DFT results

Q: What does r²SCAN give for aluminum on the tin site in TiSnS4 (Pnc2, no. 30) (1 in 4)?
A: The DOS within ~0.4 eV of EF is 0.355 states/eV per atom.

Task: estimate the LDA (VWN) result for Ti2Co3Ir2Pt (C2/m, no. 12).
Answer: DOS within ~0.4 eV of EF 1.082 states/eV per atom

Q: What does r2SCAN+rVV10 give for Ti7CuAl6 (P2/m, no. 10)?
A: The DOS within ~0.4 eV of EF is 0.856 states/eV per atom.

Q: What does r2SCAN+D3(BJ)+SOC give for a neutral magnesium monovacancy in BaMgZn2Al2 (P-3m1, no. 164) (24-atom cell)?
A: The DOS within ~0.4 eV of EF is 0.425 states/eV per atom.

Task: estimate the HSE result for scandium on the titanium site in Ti2AlC MAX phase (25% Sc).
Answer: DOS within ~0.4 eV of EF 0.344 states/eV per atom

Task: estimate the optB88-vdW result for Zr substituting for Hf in HfTe3 (P21/m) (1 in 8).
Answer: DOS within ~0.4 eV of EF 0.332 states/eV per atom

Task: estimate the HSE result for Tl substituting for In (site 2 of 2) in PdIn (P6/mmm) (1 in 18).
Answer: DOS within ~0.4 eV of EF 0.349 states/eV per atom

Task: estimate the DFT-LDA result for ordered YIr2Ge1.5Si0.5 (P-4m2, no. 115).
Answer: DOS within ~0.4 eV of EF 0.485 states/eV per atom

Q: What does mBEEF give for platinum on the palladium site in CaPd3Au2 (P6/mmm, no. 191) (16.7% Pt)?
A: The DOS within ~0.4 eV of EF is 0.540 states/eV per atom.

Q: What does r2SCAN+D3(BJ) give for a neutral indium monovacancy in Y3IrPdAgIn3 (P3, no. 143) (27-atom cell)?
A: The DOS within ~0.4 eV of EF is 0.520 states/eV per atom.

Task: estimate the HSE result for chlorine on the tellurium site (site 2 of 2) in Y8As3Te4S (R-3m, no. 166) (25% Cl).
Answer: DOS within ~0.4 eV of EF 0.324 states/eV per atom

Task: estimate the DFT-LDA result for PdTl2 (I4/mcm, no. 140).
Answer: DOS within ~0.4 eV of EF 0.427 states/eV per atom

Q: What does BEEF-vdW give for Ti3AlN (Cmcm, no. 63)?
A: The DOS within ~0.4 eV of EF is 0.681 states/eV per atom.

Q: What does HISS give for a neutral gallium-on-manganese antisite defect in TaMn4Ga (F-43m, no. 216) (24-atom cell)?
A: The DOS within ~0.4 eV of EF is 0.229 states/eV per atom, the spin polarization near EF is -43.30 %, the M_tot per cell is 50.2 μ_B and the maximum local spin moment is 3.732 μ_B.

Task: estimate the GGA-PBEsol result for germanium on the cobalt site in L21 Co2FeAl (1 in 16).
Answer: DOS within ~0.4 eV of EF 0.600 states/eV per atom, spin polarization near EF -33.47 %, M_tot per cell 39.74 μ_B and maximum local spin moment 2.765 μ_B

Q: What does HISS give for Nb2MnIr3 (P2/m, no. 10)?
A: The DOS within ~0.4 eV of EF is 0.379 states/eV per atom, the spin polarization near EF is -37.42 % and the maximum local spin moment is 4.101 μ_B.